Calculated properties

Si4O5N2 on Si(001), Si atom (bonded to 2 O at 1.63 Å and 2 N at 1.71 to 1.73 Å; 5.1 Å into the amorphous Si4O5N2 from the interface) in a stack; HSE06 ΔSCF (remark: atoms' shifts narrowly missed their lab check; one small model of the interface; the frozen core made Si's shifts 12% too large in test molecules; includes this model's interface dipole); Si 2p CLS vs. mean BE inside the Si: 3.29 eV
HfO2/SiO2 gate stack on Si(001), Si atom (bonded to 1 O at 1.70 Å and 2 Si at 2.42 to 2.43 Å; 0.0 Å from the defect's centre; 0.1 Å into the Si from the Si/SiO2 interface at the channel's lower face) at a Si dangling bond (backed by two Si and one O) (charge -1; 0.1 Å into the Si from the Si/SiO2 interface at the channel's lower face) in a stack; r2SCAN ΔSCF on HSE06 geometries (remark: atoms' shifts narrowly missed their lab check; one small model of the interface; the frozen core made Si's shifts 12% too large in test molecules); ΔBE (Si 2p, same atom, with defect minus without): -1.61 eV
4H-silicon carbide, complex formed by an O dopant on a C site and a missing C atom (O_C–v_C), 4H polytype, charge 0, on the C site with 4 Si at 1.89 Å and the C site with 4 Si at 1.88 to 1.90 Å, atom: Si with 2 C at 2.16 to 2.17 Å and 3 Si at 2.30 to 2.42 Å, 1.0 Å from the defect; r2SCAN ΔSCF (remark: such values missed their lab check; the frozen core may make Si's shifts 10 to 20% too large); Si 2p binding energy shift with respect to the corresponding site in the pristine bulk: -1.14 eV; Si 2p core-level binding energy shift relative to the average over Si sites in the perfect crystal: -1.12 eV; initial-state Si 2p binding-energy shift with respect to the corresponding site in the pristine crystal: -0.55 eV; core-hole screening component of the silicon 2p XPS chemical shift vs. the same crystallographic site in the defect-free crystal: -0.59 eV
nitrided SiO2 on Si(110), Si atom (bonded to 1 O at 1.61 Å, 1 N at 1.78 Å and 2 Si at 2.32 to 2.40 Å; 1.8 Å from the defect's centre; 0.7 Å into the Si from the interface) at an N dangling bond (backed by two Si) (charge +1; 0.2 Å into the Si from the interface) in a stack; HSE06 ΔSCF (remark: atoms' shifts narrowly missed their lab check; one small model of the interface; the defect has rebonded away from its first site; the frozen core made Si's shifts 12% too large in test molecules); ΔBE (Si 2p, same atom, with defect minus without): 1.41 eV